Task: estimate the r²SCAN result for tetragonal Cu₂InGaS₄ (I4̄2m).
Answer: field gradient Vzz (S) -7.13 ×10²¹ V/m², field gradient's asymmetry (S) 0.74, quadrupole coupling size (S) 12.0 MHz and highest NQR line (S) 6.51 MHz

Task: estimate the r2SCAN+rVV10 result for monoclinic Sr₃CaPd₂ (C2/m).
Answer: states at the Fermi level 0.43 per eV per atom

Task: estimate the r²SCAN result for monoclinic LaAg(CO₃)₂ (C2/c).
Answer: energy above hull 34 meV/atom, cohesive energy 5.85 eV/atom and density 4.44 g/cm³

Q: What does r²SCAN give for orthorhombic Pd₂GeSi (Pmn2₁)?
A: The resistivity times mean free path along worst axis is 18.7 ×10⁻¹⁶ Ω m².

Q: What does r2SCAN+rVV10 shifted to the HSE06 gap give for Cs2TlMgCl5 (Immm)?
A: The onset of direct absorption at 1 per μm is 5.44 eV, the calculated onset above band gap is 0.11 eV, the onset of direct absorption at 10 per μm is 6.03 eV, the direct absorption at 589 nm is 0.00 per μm and the efficiency of an ideal solar cell 0.5 μm thick by direct absorption is 0.0 %.

Task: estimate the r²SCAN result for LaN (F-43m).
Answer: energy above hull 93 meV/atom, cohesive energy 5.80 eV/atom and density 5.77 g/cm³
In the lab, LaN (Fm-3m) shows a cohesive energy of 1205 kJ/mol (heats of formation) and a density of 6.9 g/cm³ (X-ray density).

Q: What does r2SCAN+rVV10 give for In5BrCl4 (I4/m)?
A: The volume is 31.9 Å³/atom.

Q: What does r2SCAN+rVV10 give for triclinic CuOs₂F₁₂ (P1̄)?
A: The volume is 12.6 Å³/atom.

Q: What does r²SCAN give for hexagonal Nb₃CoAl₃Ge₂ (P6̄2m)?
A: The resistivity times mean free path along worst axis is 47.6 ×10⁻¹⁶ Ω m².

Task: estimate the r²SCAN result for cubic Sr₃Rh₄Sn₁₃ (Pm3̄n).
Answer: mean Bader basin volume (Sr) 18.6 Å³, mean Bader basin volume (Rh) 21.8 Å³ and mean Bader basin volume (Sn) 25.9 Å³

Q: What does r²SCAN give for orthorhombic CaMg₆Ni₆ (Immm)?
A: The reflectance (450 nm) is 49 %, the reflectance (550 nm) is 54 %, the reflectance (633 nm) is 62 % and the reflectance (650 nm) is 63 %.

Task: estimate the r²SCAN result for LaPtAl11 (C2/m).
Answer: volume 17.3 Å³/atom

Task: estimate the HSE06 result for K2Bi2US6 (C2/m).
Answer: calculated band gap 2.59 eV

Q: What does r2SCAN+rVV10 give for triclinic C₁₂H₁₂Cl₄N₂O₂U (P1̄)?
A: The field gradient Vzz (N) is 1.65 ×10²¹ V/m², the field gradient's asymmetry (N) is 0.82, the quadrupole coupling size (N) is 0.814 MHz, the highest NQR line (N) is 0.777 MHz, the field gradient Vzz (U) is 74.9 ×10²¹ V/m² and the field gradient's asymmetry (U) is 0.09.

Q: What does HSE06 give for KVF6 (R-3)?
A: The calculated least direct gap is 5.07 eV and the calculated band gap with spin-orbit coupling is 5.00 eV.

Q: What does r²SCAN give for monoclinic KSi₂P₃ (C2/c)?
A: The bulk over shear modulus is 1.75, the longitudinal sound speed is 5.94 km/s, the transverse sound speed is 3.38 km/s, the mean sound speed is 3.76 km/s, the Debye temperature is 396 K and the minimum lattice thermal conductivity is 0.88 W/(m K).